Relaxed structures from a DFT study of Sc(MeCp)3 adsorbed on Al/Sc-terminated Al3Sc(111) precovered with 15.3 Al per nm²

They can include metastable forms and reference structures, such as a clean host or a free molecule. Learned potentials proposed many of the starting structures, and made any amorphous part.

A slab (Al115C18H21Sc29), relaxed in rev-vdW-DF2 with the first 56 atoms held:
183
Lattice="15.3199 0 0 -7.66 13.2674 0 0 0 32.5" pbc="T T F"
Sc 0 0 6
Al 7.66 0 6
Al 2.736 0.948 6
Al 10.396 0.948 6
Sc 5.471 1.895 6
Al 13.131 1.895 6
Al 0.547 2.843 6
Al 8.207 2.843 6
Al 3.283 3.791 6
Sc 10.943 3.791 6
Al -1.641 4.738 6
Al 6.019 4.738 6
Sc 1.094 5.686 6
Al 8.754 5.686 6
Al -3.83 6.634 6
Al 3.83 6.634 6
Al -1.094 7.581 6
Sc 6.566 7.581 6
Al 1.641 8.529 6
Al 9.301 8.529 6
Sc -3.283 9.477 6
Al 4.377 9.477 6
Al -0.547 10.424 6
Al 7.113 10.424 6
Al -5.471 11.372 6
Sc 2.189 11.372 6
Al -2.736 12.32 6
Al 4.924 12.32 6
Al 6.019 0.316 8.364
Al 13.678 0.316 8.364
Al 1.094 1.264 8.364
Sc 8.754 1.264 8.364
Al 3.83 2.211 8.364
Al 11.49 2.211 8.364
Sc -1.094 3.159 8.364
Al 6.566 3.159 8.364
Al 1.641 4.107 8.364
Al 9.301 4.107 8.364
Sc 4.377 5.054 8.364
Al 12.037 5.054 8.364
Al -0.547 6.002 8.364
Al 7.113 6.002 8.364
Al 2.189 6.95 8.364
Sc 9.848 6.95 8.364
Al -2.736 7.897 8.364
Al 4.924 7.897 8.364
Sc 0 8.845 8.364
Al 7.66 8.845 8.364
Al -4.924 9.793 8.364
Al 2.736 9.793 8.364
Al -2.189 10.74 8.364
Sc 5.471 10.74 8.364
Al 0.547 11.688 8.364
Al 8.207 11.688 8.364
Sc -4.377 12.636 8.364
Al 3.283 12.636 8.364
Sc 12.038 0.634 10.724
Al -0.538 1.598 10.725
Al 9.858 2.539 10.74
Al 5.455 6.313 10.726
Al 8.22 7.262 10.722
Al -4.373 8.204 10.738
Sc 3.286 8.215 10.723
Al -1.64 9.144 10.728
Al 6.015 9.178 10.698
Al 1.074 10.078 10.707
Al -3.833 11.071 10.746
Al 3.826 11.056 10.692
Al 6.56 12.001 10.715
Al -6 12.954 10.727
Al 1.624 12.967 10.705
Al 4.401 0.638 10.761
Al 7.131 1.576 10.774
Sc 2.208 2.528 10.757
Al 4.936 3.479 10.756
Al 12.612 3.478 10.764
Al 0.021 4.43 10.831
Sc 7.666 4.422 10.764
Al 2.733 5.373 10.813
Al 10.409 5.37 10.769
Sc -2.179 6.307 10.794
Al 0.554 7.237 10.81
Sc 8.76 10.107 10.758
Sc -1.089 11.994 10.765
Sc 2.154 11.375 12.948
Sc 6.548 7.64 12.975
Sc -3.31 9.482 13.045
Sc 7.663 13.26 13.004
Al 10.395 0.889 13.057
Al 13.173 1.867 13.087
Sc 10.97 3.769 13.143
Al 6.025 4.815 13.114
Al 1.654 8.549 13.106
Al 4.367 9.526 13.116
Al -0.552 10.374 13.127
Al 7.083 10.447 13.146
Al 4.911 12.303 13.14
Al 2.757 0.915 13.182
Sc 5.539 1.919 13.164
Al 0.582 2.797 13.169
Al 8.25 2.866 13.194
Al 3.356 3.8 13.184
Al 8.749 5.734 13.196
Al 3.85 6.674 13.167
Al 11.475 6.656 13.213
Al -1.07 7.617 13.232
Al 9.279 8.513 13.161
Al -5.474 11.411 13.187
Al -2.736 12.315 13.194
Al 0.016 13.26 13.249
Al -1.652 4.717 13.336
Sc 1.127 5.644 13.425
Al 10.041 2.054 15.433
Al 2.803 9.933 15.383
Al 0.489 11.459 15.442
Al 3.181 12.652 15.446
Al 13.561 0.279 15.457
Al 1.042 1.2 15.486
Al 6.937 6.106 15.468
Al 4.923 8.17 15.486
Al 7.497 8.95 15.505
Al -5.209 9.836 15.541
Al 7.977 11.706 15.529
Al 6.052 0.082 15.609
Al 3.856 1.585 15.586
Al 12.594 2.782 15.567
Al 5.12 3.97 15.56
Al 9.14 4.545 15.627
Al -3.184 8.03 15.602
Al -2.652 10.89 15.601
Al 7.286 2.529 15.75
Al -0.293 3.718 15.692
Al 2.311 3.668 15.739
Al 11.74 5.347 15.664
Al -0.974 6.382 15.742
Al 1.461 7.7 15.683
Al -0.774 9.125 15.741
Al 9.541 7.171 15.815
Al 5.363 10.872 15.755
Al 3.512 6.036 15.927
Al -4.813 12.447 15.999
Al 8.518 0.38 16.812
Al 1.116 5.54 17.207
H 13.69 2.267 18.436
H 11.302 2.759 18.432
H 1.896 10.968 18.388
H 12.217 0.195 18.573
C 11.216 0.532 18.848
C 10.732 1.894 18.773
C 9.338 1.859 18.911
H 8.674 2.723 18.9
H 12.409 4.729 18.907
C 8.919 0.484 18.992
C 2.459 12.943 19.027
H 3.528 11.076 19.09
C 2.5 11.459 19.173
H 7.951 0.158 19.384
C 13.765 2.319 19.523
H -1.422 5.414 19.554
C -2.3 4.801 19.821
H 14.509 0.277 20.053
H 2.084 11.131 20.141
C -1.863 3.457 20.32
C 14.197 1.271 20.375
H -2.873 5.354 20.581
Sc 11.835 1.679 20.981
H 8.807 2.321 21.628
H 1.777 12.969 21.607
C 14.158 1.748 21.708
C -1.622 3.095 21.673
C 9.99 0.486 22.115
C 9.656 1.864 22.13
H 4.162 11.588 22.311
H -1.753 3.75 22.532
H 14.448 1.192 22.597
C 11.155 0.292 22.913
C 10.621 2.536 22.925
H 10.648 3.603 23.137
C 4.165 12.247 23.193
C 11.528 1.562 23.421
H 5.208 12.386 23.511
H 3.645 11.706 24
H 12.384 1.757 24.063

A slab (Al115C18H21Sc29), relaxed in rev-vdW-DF2 with the first 56 atoms held:
183
Lattice="15.3199 0 0 -7.66 13.2674 0 0 0 32.5" pbc="T T F"
Sc 0 0 6
Al 7.66 0 6
Al 2.736 0.948 6
Al 10.396 0.948 6
Sc 5.471 1.895 6
Al 13.131 1.895 6
Al 0.547 2.843 6
Al 8.207 2.843 6
Al 3.283 3.791 6
Sc 10.943 3.791 6
Al -1.641 4.738 6
Al 6.019 4.738 6
Sc 1.094 5.686 6
Al 8.754 5.686 6
Al -3.83 6.634 6
Al 3.83 6.634 6
Al -1.094 7.581 6
Sc 6.566 7.581 6
Al 1.641 8.529 6
Al 9.301 8.529 6
Sc -3.283 9.477 6
Al 4.377 9.477 6
Al -0.547 10.424 6
Al 7.113 10.424 6
Al -5.471 11.372 6
Sc 2.189 11.372 6
Al -2.736 12.32 6
Al 4.924 12.32 6
Al 6.019 0.316 8.364
Al 13.678 0.316 8.364
Al 1.094 1.264 8.364
Sc 8.754 1.264 8.364
Al 3.83 2.211 8.364
Al 11.49 2.211 8.364
Sc -1.094 3.159 8.364
Al 6.566 3.159 8.364
Al 1.641 4.107 8.364
Al 9.301 4.107 8.364
Sc 4.377 5.054 8.364
Al 12.037 5.054 8.364
Al -0.547 6.002 8.364
Al 7.113 6.002 8.364
Al 2.189 6.95 8.364
Sc 9.848 6.95 8.364
Al -2.736 7.897 8.364
Al 4.924 7.897 8.364
Sc 0 8.845 8.364
Al 7.66 8.845 8.364
Al -4.924 9.793 8.364
Al 2.736 9.793 8.364
Al -2.189 10.74 8.364
Sc 5.471 10.74 8.364
Al 0.547 11.688 8.364
Al 8.207 11.688 8.364
Sc -4.377 12.636 8.364
Al 3.283 12.636 8.364
Al 4.405 0.628 10.73
Al -0.524 1.587 10.723
Al 7.131 1.583 10.735
Sc 2.228 2.53 10.737
Al 9.844 2.515 10.728
Al 4.938 3.511 10.725
Al 12.622 3.455 10.722
Al 10.39 5.36 10.733
Al 5.46 6.341 10.745
Al 8.203 7.266 10.748
Al -4.394 8.18 10.714
Sc 3.264 8.235 10.748
Al -1.649 9.132 10.73
Al 5.995 9.194 10.728
Al 1.059 10.089 10.727
Al -3.826 11.055 10.736
Al 3.811 11.071 10.739
Al 6.56 12.007 10.735
Al -5.985 12.95 10.711
Al 1.631 12.965 10.732
Sc 12.036 0.632 10.777
Al 0.03 4.431 10.799
Sc 7.669 4.428 10.792
Al 2.726 5.391 10.804
Sc -2.195 6.285 10.752
Al 0.543 7.237 10.805
Sc 8.751 10.11 10.759
Sc -1.094 12.004 10.784
Sc 5.528 1.948 13.044
Sc 10.975 3.721 13.025
Sc 6.536 7.686 13.049
Sc -3.343 9.404 13.016
Sc 2.076 11.397 13.044
Sc -7.575 13.262 13.01
Al 2.827 0.931 13.094
Al 13.21 1.857 13.121
Al 0.628 2.811 13.101
Al 6.027 4.847 13.147
Al 11.459 6.556 13.128
Al 4.304 9.57 13.144
Al -0.637 10.352 13.122
Al -5.415 11.387 13.147
Al 7.607 0.012 13.201
Al 10.405 0.916 13.2
Al 8.233 2.884 13.211
Al 3.359 3.836 13.17
Al -1.619 4.667 13.219
Al 3.825 6.719 13.162
Al -1.15 7.526 13.161
Al 9.277 8.496 13.153
Al 1.566 8.554 13.176
Al 7.079 10.482 13.155
Al 8.749 5.687 13.317
Al -2.731 12.283 13.324
Al 4.908 12.344 13.278
Sc 1.116 5.672 13.389
Al 14.154 0.738 15.516
Al 1.521 1.079 15.464
Al 4.2 1.323 15.511
Al 12.561 2.956 15.529
Al 5.327 3.793 15.538
Al -3.289 7.694 15.525
Al -5.031 9.779 15.484
Al 8.439 11.77 15.493
Al 7.221 1.882 15.601
Al 9.946 2.365 15.563
Al 10.943 5.142 15.571
Al 6.481 6.302 15.599
Al 4.863 8.474 15.557
Al 7.498 9.135 15.57
Al -2.29 10.285 15.57
Al 0.503 10.457 15.576
Al 3.233 10.678 15.601
Al 1.341 12.995 15.594
Al -0.066 3.382 15.664
Al 2.571 3.597 15.845
Al 3.68 6.009 15.832
Al 9.166 7.137 15.805
Al -0.585 7.964 15.82
Al 5.824 11.321 15.795
Al 11.598 0.113 15.862
Al -1.656 5.502 15.945
Al 2.101 8.164 15.864
Al -1.452 12.746 15.913
Al 8.306 4.422 15.967
Al -4.3 12.226 16.535
Al 1.017 5.746 16.605
H 9.47 9.829 18.304
H 1.177 1.895 18.417
H 14.013 1.84 18.471
H 7.421 12.831 18.602
C 1.575 0.92 18.705
H 3.767 1.293 18.714
C 2.937 0.587 18.755
C -4.599 12.426 18.818
C -6.837 12.955 18.821
C -5.929 11.886 18.934
H 5.201 12.704 18.971
H 7.954 10.295 19.114
C 9.043 10.448 19.115
H -3.693 11.898 19.13
C 13.993 1.901 19.561
H -0.243 3.817 19.961
C 4.963 12.998 20.005
H 3.878 13.194 20.035
H 9.449 10.044 20.058
C -0.768 2.943 20.346
C 13.388 0.95 20.425
H 5.155 12.137 20.663
Sc 0.52 0.917 20.945
H 3.655 0.74 21.358
H -5.336 11.675 21.588
C -1.023 2.643 21.706
C 13.59 1.409 21.756
C 2.754 0.573 21.943
H 2.911 3.415 22
C -5.605 12.613 22.064
H -0.74 3.255 22.56
H 13.235 0.91 22.656
C 2.095 1.551 22.743
C 2.535 2.972 22.935
C -6.708 12.825 22.934
H 7.878 12.079 23.233
H 1.715 3.603 23.306
C 0.993 0.909 23.364
H 3.354 3.031 23.67
H 0.283 1.385 24.036

A slab (Al115C18H21Sc29), relaxed in rev-vdW-DF2 with the first 56 atoms held:
183
Lattice="15.3199 0 0 -7.66 13.2674 0 0 0 32.5" pbc="T T F"
Sc 0 0 6
Al 7.66 0 6
Al 2.736 0.948 6
Al 10.396 0.948 6
Sc 5.471 1.895 6
Al 13.131 1.895 6
Al 0.547 2.843 6
Al 8.207 2.843 6
Al 3.283 3.791 6
Sc 10.943 3.791 6
Al -1.641 4.738 6
Al 6.019 4.738 6
Sc 1.094 5.686 6
Al 8.754 5.686 6
Al -3.83 6.634 6
Al 3.83 6.634 6
Al -1.094 7.581 6
Sc 6.566 7.581 6
Al 1.641 8.529 6
Al 9.301 8.529 6
Sc -3.283 9.477 6
Al 4.377 9.477 6
Al -0.547 10.424 6
Al 7.113 10.424 6
Al -5.471 11.372 6
Sc 2.189 11.372 6
Al -2.736 12.32 6
Al 4.924 12.32 6
Al 6.019 0.316 8.364
Al 13.678 0.316 8.364
Al 1.094 1.264 8.364
Sc 8.754 1.264 8.364
Al 3.83 2.211 8.364
Al 11.49 2.211 8.364
Sc -1.094 3.159 8.364
Al 6.566 3.159 8.364
Al 1.641 4.107 8.364
Al 9.301 4.107 8.364
Sc 4.377 5.054 8.364
Al 12.037 5.054 8.364
Al -0.547 6.002 8.364
Al 7.113 6.002 8.364
Al 2.189 6.95 8.364
Sc 9.848 6.95 8.364
Al -2.736 7.897 8.364
Al 4.924 7.897 8.364
Sc 0 8.845 8.364
Al 7.66 8.845 8.364
Al -4.924 9.793 8.364
Al 2.736 9.793 8.364
Al -2.189 10.74 8.364
Sc 5.471 10.74 8.364
Al 0.547 11.688 8.364
Al 8.207 11.688 8.364
Sc -4.377 12.636 8.364
Al 3.283 12.636 8.364
Sc 12.044 0.635 10.739
Al -0.534 1.6 10.718
Sc 2.205 2.532 10.741
Al 9.85 2.512 10.745
Al 4.925 3.493 10.744
Al 12.596 3.468 10.738
Sc 7.655 4.429 10.731
Al 10.397 5.359 10.741
Sc -2.188 6.302 10.747
Al 5.452 6.331 10.713
Al 8.21 7.271 10.711
Al -4.383 8.19 10.71
Al -1.625 9.147 10.731
Al 6 9.179 10.705
Sc 8.758 10.112 10.744
Al -3.822 11.07 10.725
Al 6.553 11.996 10.712
Al -5.989 12.954 10.702
Al 4.402 0.643 10.752
Al 7.129 1.576 10.753
Al 0.018 4.43 10.814
Al 2.717 5.384 10.826
Al 0.548 7.246 10.838
Sc 3.27 8.213 10.772
Al 1.079 10.09 10.773
Al 3.809 11.056 10.758
Sc -1.085 12.01 10.782
Al 1.643 12.953 10.771
Sc 6.556 7.661 12.986
Sc -3.316 9.444 12.988
Sc -7.612 13.242 12.957
Al 2.776 0.934 13.143
Sc 5.54 1.938 13.124
Al 13.195 1.857 13.106
Al 8.241 2.875 13.079
Sc 10.943 3.732 13.095
Al 3.318 3.779 13.142
Al 6.023 4.835 13.07
Al 8.744 5.725 13.149
Al 9.306 8.508 13.137
Al -0.599 10.369 13.147
Al 7.1 10.456 13.131
Al -5.445 11.377 13.143
Sc 2.141 11.368 13.148
Al 10.417 0.899 13.191
Al 0.568 2.784 13.166
Al -1.66 4.664 13.183
Al 11.458 6.605 13.157
Al -1.148 7.561 13.176
Al 4.372 9.52 13.155
Al -2.748 12.309 13.223
Al 4.954 12.315 13.157
Al 7.656 0.011 13.289
Al 3.862 6.636 13.26
Al 1.603 8.548 13.286
Sc 1.075 5.668 13.454
Al 13.809 0.349 15.418
Al 7.072 6.201 15.429
Al 1.234 1.041 15.456
Al 3.791 1.823 15.531
Al 5.598 3.809 15.485
Al 8.986 4.348 15.538
Al -2.919 7.822 15.475
Al 5.115 8.166 15.533
Al 7.714 8.945 15.479
Al -4.96 9.755 15.5
Al -2.291 10.578 15.468
Al 8.266 11.662 15.481
Al 7.566 2.059 15.581
Al 12.965 2.952 15.62
Al 11.492 5.199 15.572
Al 3.03 9.935 15.557
Al 3.689 12.601 15.595
Al 10.446 2.036 15.691
Al 2.85 4.485 15.695
Al 2.584 7.234 15.708
Al 0.382 10.611 15.695
Al -1.776 13.243 15.725
Al -1.265 5.6 15.754
Al 9.65 7.112 15.838
Al -0.086 7.983 15.753
Al 5.694 10.82 15.781
Al -4.397 12.399 15.799
Al 0.349 3.466 15.873
Al 1.133 13.056 15.915
Al 4.811 5.913 16.885
Al 0.952 5.77 17.199
H 8.736 2.054 18.424
H 8.134 4.412 18.399
H 2.821 3.692 18.624
H 6.253 2.455 18.664
H 10.439 4.238 18.809
C 7.125 4.545 18.793
C 6.119 3.51 18.91
C 6.476 5.78 18.921
H 6.953 6.759 18.882
C 4.871 4.114 19.129
C 5.057 5.546 19.058
H 3.713 2.313 19.315
H 11.713 3.191 19.431
C 3.583 3.404 19.369
C 8.851 2.009 19.508
H 4.349 6.272 19.469
C 10.795 3.729 19.719
H 7.333 0.475 20.1
C 9.78 2.772 20.266
C 8.112 1.18 20.391
H 3.158 3.658 20.356
H 11.08 4.494 20.457
Sc 7.503 3.498 20.995
C 9.598 2.413 21.63
H 6.859 6.529 21.623
C 8.573 1.427 21.707
H 4.736 4.871 21.693
C 6.811 5.574 22.139
C 5.695 4.7 22.173
H 4.515 2.117 22.43
H 10.165 2.814 22.468
H 8.22 0.937 22.611
C 7.848 4.983 22.908
C 6.026 3.571 22.976
H 8.838 5.403 23.081
C 5.12 2.42 23.299
C 7.354 3.762 23.437
H 5.689 1.544 23.642
H 4.415 2.689 24.102
H 7.906 3.071 24.07

A slab (Al115C18H21Sc29), relaxed in rev-vdW-DF2 with the first 56 atoms held:
183
Lattice="15.3199 0 0 -7.66 13.2674 0 0 0 32.5" pbc="T T F"
Sc 0 0 6
Al 7.66 0 6
Al 2.736 0.948 6
Al 10.396 0.948 6
Sc 5.471 1.895 6
Al 13.131 1.895 6
Al 0.547 2.843 6
Al 8.207 2.843 6
Al 3.283 3.791 6
Sc 10.943 3.791 6
Al -1.641 4.738 6
Al 6.019 4.738 6
Sc 1.094 5.686 6
Al 8.754 5.686 6
Al -3.83 6.634 6
Al 3.83 6.634 6
Al -1.094 7.581 6
Sc 6.566 7.581 6
Al 1.641 8.529 6
Al 9.301 8.529 6
Sc -3.283 9.477 6
Al 4.377 9.477 6
Al -0.547 10.424 6
Al 7.113 10.424 6
Al -5.471 11.372 6
Sc 2.189 11.372 6
Al -2.736 12.32 6
Al 4.924 12.32 6
Al 6.019 0.316 8.364
Al 13.678 0.316 8.364
Al 1.094 1.264 8.364
Sc 8.754 1.264 8.364
Al 3.83 2.211 8.364
Al 11.49 2.211 8.364
Sc -1.094 3.159 8.364
Al 6.566 3.159 8.364
Al 1.641 4.107 8.364
Al 9.301 4.107 8.364
Sc 4.377 5.054 8.364
Al 12.037 5.054 8.364
Al -0.547 6.002 8.364
Al 7.113 6.002 8.364
Al 2.189 6.95 8.364
Sc 9.848 6.95 8.364
Al -2.736 7.897 8.364
Al 4.924 7.897 8.364
Sc 0 8.845 8.364
Al 7.66 8.845 8.364
Al -4.924 9.793 8.364
Al 2.736 9.793 8.364
Al -2.189 10.74 8.364
Sc 5.471 10.74 8.364
Al 0.547 11.688 8.364
Al 8.207 11.688 8.364
Sc -4.377 12.636 8.364
Al 3.283 12.636 8.364
Al 4.396 0.63 10.731
Al -0.516 1.587 10.725
Al 7.132 1.578 10.73
Al 9.846 2.51 10.732
Al 4.929 3.514 10.723
Al 12.624 3.451 10.726
Al 10.395 5.348 10.739
Sc -2.194 6.288 10.748
Al 5.457 6.332 10.725
Al 8.21 7.258 10.739
Al -4.39 8.175 10.729
Sc 3.261 8.242 10.741
Al -1.656 9.137 10.747
Al 6.006 9.187 10.711
Al 1.059 10.099 10.726
Al -3.825 11.05 10.747
Al 3.821 11.078 10.732
Al 6.57 12.008 10.733
Al -5.976 12.952 10.715
Al 1.633 12.963 10.733
Sc 12.042 0.631 10.777
Sc 2.225 2.535 10.752
Al 0.031 4.433 10.801
Sc 7.668 4.421 10.783
Al 2.717 5.392 10.798
Al 0.536 7.248 10.803
Sc 8.759 10.105 10.759
Sc -1.098 12.005 10.79
Sc 5.523 1.956 13.026
Sc 10.985 3.684 13.043
Sc 6.531 7.655 13.015
Sc 2.118 11.397 13.043
Sc -7.557 13.257 13.008
Al 2.825 0.96 13.126
Al 13.24 1.849 13.122
Al 0.631 2.825 13.145
Al 6.017 4.821 13.121
Al 11.451 6.529 13.141
Al 3.819 6.718 13.105
Sc -3.36 9.404 13.058
Al 4.348 9.569 13.096
Al 7.075 10.467 13.142
Al 7.615 0.003 13.213
Al 10.415 0.898 13.189
Al 8.233 2.867 13.205
Al 3.34 3.841 13.225
Al -1.616 4.658 13.178
Al -1.164 7.54 13.163
Al 9.269 8.471 13.158
Al 1.572 8.571 13.178
Al -0.642 10.374 13.151
Al -5.43 11.373 13.152
Al 8.745 5.662 13.293
Al -2.728 12.316 13.299
Al 4.957 12.341 13.31
Sc 1.102 5.713 13.373
Al 14.119 0.457 15.547
Al 1.556 0.876 15.523
Al 5.385 3.713 15.533
Al 6.501 6.2 15.526
Al 4.858 8.347 15.451
Al 7.46 9.02 15.504
Al 3.314 10.549 15.506
Al 8.278 11.607 15.47
Al 4.302 1.224 15.58
Al 7.204 1.74 15.557
Al 9.962 2.25 15.591
Al 12.58 2.802 15.565
Al 10.995 5.036 15.615
Al -3.216 7.557 15.556
Al -5.11 9.507 15.589
Al -2.128 10.029 15.614
Al 0.608 10.309 15.557
Al 1.319 12.894 15.601
Al 3.661 5.829 15.667
Al -0.039 3.105 15.773
Al 9.143 6.97 15.799
Al -0.491 7.765 15.84
Al -4.199 11.949 15.779
Al 8.315 4.289 15.901
Al -1.577 5.32 15.878
Al 2.157 8.004 15.853
Al 3.914 13.211 15.877
Al 2.629 3.383 15.957
Al -1.416 12.559 15.955
Al 5.774 11.043 16.513
Al 1.067 5.581 16.571
H 5.175 7.476 18.42
H 8.399 11.804 18.47
H 6.924 5.773 18.637
H 3.745 9.724 18.634
H 7.809 8.129 18.731
C 5.563 8.447 18.731
C 4.828 9.643 18.725
C 5.743 10.744 18.8
H 4.125 5.49 18.873
C 6.96 8.796 18.886
C 7.062 10.195 18.977
H 9.207 10.351 19.106
H 5.461 11.766 19.073
C 8.311 10.981 19.201
H 4.354 3.891 19.582
C 6.824 5.736 19.723
C 4.337 4.968 19.821
H 8.322 11.446 20.202
C 5.64 5.391 20.429
H 8.874 6.295 20.423
H 3.49 5.141 20.501
C 7.85 6.01 20.663
Sc 6.149 7.769 21.018
H 3.86 9.921 21.358
H 6.368 10.892 21.467
C 5.943 5.467 21.815
C 7.309 5.844 21.961
C 4.675 9.517 21.952
C 5.997 10.026 22.008
H 8.803 9.727 22.422
H 5.249 5.252 22.625
C 4.607 8.391 22.814
H 7.845 5.963 22.898
C 6.753 9.231 22.917
H 3.729 7.775 22.997
C 8.19 9.44 23.291
C 5.882 8.232 23.42
H 8.629 8.534 23.732
H 8.288 10.249 24.033
H 6.156 7.458 24.134

A slab (Al115Sc28), relaxed in rev-vdW-DF2 with the first 56 atoms held:
143
Lattice="15.3199 0 0 -7.66 13.2674 0 0 0 32.5" pbc="T T F"
Sc 0 0 6
Al 7.66 0 6
Al 2.736 0.948 6
Al 10.396 0.948 6
Sc 5.471 1.895 6
Al 13.131 1.895 6
Al 0.547 2.843 6
Al 8.207 2.843 6
Al 3.283 3.791 6
Sc 10.943 3.791 6
Al -1.641 4.738 6
Al 6.019 4.738 6
Sc 1.094 5.686 6
Al 8.754 5.686 6
Al -3.83 6.634 6
Al 3.83 6.634 6
Al -1.094 7.581 6
Sc 6.566 7.581 6
Al 1.641 8.529 6
Al 9.301 8.529 6
Sc -3.283 9.477 6
Al 4.377 9.477 6
Al -0.547 10.424 6
Al 7.113 10.424 6
Al -5.471 11.372 6
Sc 2.189 11.372 6
Al -2.736 12.32 6
Al 4.924 12.32 6
Al 6.019 0.316 8.364
Al 13.678 0.316 8.364
Al 1.094 1.264 8.364
Sc 8.754 1.264 8.364
Al 3.83 2.211 8.364
Al 11.49 2.211 8.364
Sc -1.094 3.159 8.364
Al 6.566 3.159 8.364
Al 1.641 4.107 8.364
Al 9.301 4.107 8.364
Sc 4.377 5.054 8.364
Al 12.037 5.054 8.364
Al -0.547 6.002 8.364
Al 7.113 6.002 8.364
Al 2.189 6.95 8.364
Sc 9.848 6.95 8.364
Al -2.736 7.897 8.364
Al 4.924 7.897 8.364
Sc 0 8.845 8.364
Al 7.66 8.845 8.364
Al -4.924 9.793 8.364
Al 2.736 9.793 8.364
Al -2.189 10.74 8.364
Sc 5.471 10.74 8.364
Al 0.547 11.688 8.364
Al 8.207 11.688 8.364
Sc -4.377 12.636 8.364
Al 3.283 12.636 8.364
Sc 12.036 0.637 10.735
Al -0.543 1.597 10.727
Al 5.454 6.312 10.724
Al 8.219 7.26 10.72
Al -4.378 8.2 10.735
Sc 3.286 8.216 10.724
Al -1.64 9.143 10.723
Al 6.013 9.18 10.699
Al 1.075 10.08 10.714
Al -3.834 11.067 10.739
Al 3.823 11.06 10.701
Al 6.555 12.001 10.716
Al -6 12.952 10.727
Al 1.628 12.963 10.711
Al 4.4 0.633 10.762
Al 7.126 1.575 10.769
Sc 2.207 2.527 10.753
Al 9.858 2.538 10.75
Al 4.934 3.478 10.755
Al 12.611 3.477 10.769
Al 0.02 4.43 10.829
Sc 7.665 4.419 10.76
Al 2.733 5.373 10.81
Al 10.408 5.367 10.767
Sc -2.178 6.307 10.787
Al 0.557 7.238 10.808
Sc 8.758 10.108 10.756
Sc -1.089 11.993 10.758
Sc 6.546 7.639 12.971
Sc -3.311 9.475 13.037
Sc 2.153 11.382 12.976
Sc 7.658 13.255 13
Al 10.388 0.903 13.104
Al 13.167 1.872 13.126
Sc 10.971 3.768 13.147
Al 6.028 4.811 13.109
Al 1.656 8.548 13.111
Al 4.364 9.526 13.122
Al -0.553 10.366 13.121
Al 7.082 10.444 13.142
Al 2.754 0.913 13.165
Sc 5.541 1.917 13.164
Al 0.579 2.792 13.165
Al 8.255 2.857 13.218
Al 3.358 3.794 13.179
Al 8.749 5.732 13.184
Al 3.851 6.67 13.173
Al 11.475 6.651 13.2
Al -1.071 7.609 13.224
Al 9.277 8.512 13.156
Al -5.473 11.407 13.182
Al -2.735 12.312 13.195
Al 4.903 12.304 13.156
Al 7.696 0.021 13.252
Al -1.652 4.714 13.327
Sc 1.129 5.637 13.415
Al 2.809 9.93 15.405
Al 0.457 11.414 15.435
Al 13.582 0.248 15.462
Al 1.07 1.179 15.467
Al 10.052 2.032 15.542
Al 5.149 3.948 15.549
Al 6.946 6.104 15.458
Al 4.924 8.159 15.48
Al 7.51 8.938 15.499
Al -5.194 9.821 15.534
Al 8.005 11.689 15.516
Al 3.204 12.641 15.531
Al 6.03 0.065 15.574
Al 3.846 1.584 15.565
Al 9.145 4.53 15.602
Al 11.753 5.327 15.631
Al -3.173 8.007 15.587
Al -2.627 10.861 15.582
Al 12.582 2.733 15.662
Al -0.306 3.694 15.693
Al 2.306 3.661 15.725
Al -0.961 6.358 15.731
Al 1.49 7.678 15.678
Al -0.763 9.081 15.744
Al 7.315 2.503 15.838
Al 9.556 7.155 15.825
Al 5.383 10.851 15.775
Al 3.538 6.01 15.947
Al -4.772 12.428 16.001
Al 8.468 0.303 16.845
Al 1.122 5.525 17.196
